compound  symmetry  system  method  remark  result
stannite Cu2CdSnSe4  I-42m  Sn on Cu's site, in the growth that favours it most  r2SCAN with HSE06 band edges  further charges may be stable  formation energy with Fermi level in mid gap 1.22 eV
FeGa3 (iron trigallide)  P42/mnm  (111) surface plane, top layer Ga, then 2 Ga  DFT-r2SCAN  -  work function 4.56 eV